Computed values

According to r2SCAN, MgNi$_4$Sn$_6$ (I$\bar{4}$2m) has an electrons per atom (filled shells, Ni 3d) of 9.0, a band centre from the Fermi level (filled shells, Ni 3d) of -2.48 eV, an electrons per atom (filled shells, Sn 5s) of 1.5, a band centre from the Fermi level (filled shells, Sn 5s) of -7.92 eV, an electrons per atom (filled shells, Sn 5p) of 2.8 and a band centre from the Fermi level (filled shells, Sn 5p) of -3.93 eV.
According to r2SCAN, SrMg$_2$Zn$_4$ (I4/mmm) has an electrons per atom (filled shells, Zn 3d) of 10 and a band centre from the Fermi level (filled shells, Zn 3d) of -7.58 eV.
According to r2SCAN, TlRhF$_4$ (C2/c) has an electrons per atom (filled shells, Tl 6s) of 1.8, a band centre from the valence band top (filled shells, Tl 6s) of -2.85 eV, an electrons per atom (filled shells, Tl 6p) of 0.5, a band centre from the valence band top (filled shells, Tl 6p) of -4.00 eV, an electrons per atom (filled shells, Rh 4d) of 7.1 and a band centre from the valence band top (filled shells, Rh 4d) of -2.18 eV.
At the r2SCAN+rVV10 level, C$_{12}$H$_{15}$N$_5$O$_3$ (P$\bar{1}$) shows an electrons per atom (filled shells, N 2p) of 3.4 and a band centre from the valence band top (filled shells, N 2p) of -4.76 eV.
At the r2SCAN level, BiRuS (P2$_1$/c) shows an electrons per atom (filled shells, Bi 6s) of 1.8, a band centre from the valence band top (filled shells, Bi 6s) of -10.90 eV, an electrons per atom (filled shells, Bi 6p) of 3.0, a band centre from the valence band top (filled shells, Bi 6p) of -3.01 eV, an electrons per atom (filled shells, Ru 4d) of 7.3 and a band centre from the valence band top (filled shells, Ru 4d) of -2.35 eV.
At the r2SCAN level, Ti$_4$C$_2$SeS (P$\bar{6}$m2) shows an electrons per atom (filled shells, Ti 3d) of 2.8, a band centre from the Fermi level (filled shells, Ti 3d) of -3.09 eV, an electrons per atom (filled shells, C 2p) of 3.4, a band centre from the Fermi level (filled shells, C 2p) of -3.63 eV, an electrons per atom (filled shells, Se 4p) of 4.6 and a band centre from the Fermi level (filled shells, Se 4p) of -4.77 eV.
At the r2SCAN level, V$_6$Cr$_5$Si (Immm) shows an electrons per atom (filled shells, V 3d) of 3.9, a band centre from the Fermi level (filled shells, V 3d) of -1.69 eV, an electrons per atom (filled shells, Cr 3d) of 5.2, a band centre from the Fermi level (filled shells, Cr 3d) of -1.66 eV, an electrons per atom (filled shells, Si 3p) of 3.2 and a band centre from the Fermi level (filled shells, Si 3p) of -3.79 eV.
According to r2SCAN, LiAg$_2$Al (Fm$\bar{3}$m) has an electrons per atom (filled shells, Ag 4d) of 9.8, a band centre from the Fermi level (filled shells, Ag 4d) of -5.41 eV, an electrons per atom (filled shells, Al 3p) of 2.9 and a band centre from the Fermi level (filled shells, Al 3p) of -2.90 eV.
At the r2SCAN level, Ca2AgF6 (P42/mnm) shows an electrons per atom (filled shells, Ag 4d) of 9.3, a band centre from the valence band top (filled shells, Ag 4d) of -2.39 eV, an electrons per atom (filled shells, F 2p) of 5.8 and a band centre from the valence band top (filled shells, F 2p) of -2.78 eV.
At the r2SCAN level, Bi4MnS7 (C2/m) shows an electrons per atom (filled shells, Bi 6s) of 1.9, a band centre from the valence band top (filled shells, Bi 6s) of -10.43 eV, an electrons per atom (filled shells, Bi 6p) of 2.2, an electrons per atom (filled shells, Mn 3d) of 5.3, a band centre from the valence band top (filled shells, Mn 3d) of -2.89 eV and an electrons per atom (filled shells, S 3p) of 4.7.
According to r2SCAN+rVV10, C$_{15}$H$_{17}$NO$_3$ (P2$_1$) has an electrons per atom (filled shells, C 2p) of 2.8, a band centre from the valence band top (filled shells, C 2p) of -4.15 eV, an electrons per atom (filled shells, H 1s) of 0.7, a band centre from the valence band top (filled shells, H 1s) of -4.77 eV, an electrons per atom (filled shells, O 2p) of 4.5 and a band centre from the valence band top (filled shells, O 2p) of -3.21 eV.
At the r2SCAN level, Li$_3$CeU$_2$S$_6$ (C2/m) shows an electrons per atom (filled shells, Ce 5d) of 1.8, an electrons per atom (filled shells, Ce 4f) of 1.2, a band centre from the Fermi level (filled shells, Ce 4f) of -0.63 eV, an electrons per atom (filled shells, U 6d) of 2.1, an electrons per atom (filled shells, U 5f) of 3.1 and a band centre from the Fermi level (filled shells, U 5f) of -0.79 eV.
At the r2SCAN level, La$_3$BS$_6$ (Cmc2$_1$) shows an electrons per atom (filled shells, La 5d) of 1.7, an electrons per atom (filled shells, La 4f) of 0.2, a band centre from the valence band top (filled shells, La 4f) of -1.27 eV, an electrons per atom (filled shells, B 2p) of 2.2, an electrons per atom (filled shells, S 3p) of 4.6 and a band centre from the valence band top (filled shells, S 3p) of -1.99 eV.
According to r2SCAN+U, NaGeWO5 (C2/c) has an electrons per atom (filled shells, O 2p) of 5.0 and a band centre from the valence band top (filled shells, O 2p) of -4.49 eV.
According to r2SCAN+rVV10, Ba$_2$Bi$_2$O$_2$S$_3$ (C2/m) has an electrons per atom (filled shells, O 2p) of 5.2, a band centre from the valence band top (filled shells, O 2p) of -2.44 eV, an electrons per atom (filled shells, S 3p) of 5.0 and a band centre from the valence band top (filled shells, S 3p) of -1.84 eV.
According to r2SCAN+U, Cs$_2$V$_3$MoF$_{12}$ (R$\bar{3}$m) has an electrons per atom (filled shells, F 2p) of 5.7 and a band centre from the Fermi level (filled shells, F 2p) of -6.66 eV.